ScSi₂TaO₈ in I4̄m2, no. 119, substitutional Ga impurity at the Si site (site 2 of 2), 1/6 substitution / r2SCAN / net spin magnetisation per cell: 0.999 μB / largest local magnetic moment (spin contribution): 0.133 μB
AlPO4 in I-4, (100) surface, 5.1 Å film / PBEsol / average nearest-neighbor distance ⟨dNN⟩: 1.577 Å / film thickness t from the outermost nuclear positions: 2.353 Å / minimum interatomic distance: 1.534 Å
TaW in Cmmm, (010) surface, 13.9 Å film / PBE / surface energy: 2.73 J/m²
3R-MoS2 in R3m, sheet, 4 layers / non-SCC DFTB+LJ (tight binding) / average electron effective mass: 0.60 m_0
ZrTiVN3 in P3m1 / PBEsol / volume per atom: 9.8 A^3/atom
cubic ZnSe (110), 11.9 Å thick film / PBE (remark: doubtful: it includes the strain energy of another functional's geometry) / surface energy: 0.31 J/m² [experiment: surface energy 0.6 J/m² ((110) face, fracture energy, fracture experiments)]
CuPt-ordered In₂PAs (112̄0), 6.3 Å thick film / PBE (remark: doubtful: it includes the strain energy of another functional's geometry) / surface energy: 0.55 J/m²
InTe in I4/mcm, no. 140, substitutional Se impurity at the Te site, 6.25% Se-doped, under +1% (001) epitaxial strain / PBEsol / calculated electronic gap between occupied and empty levels: 0.000 eV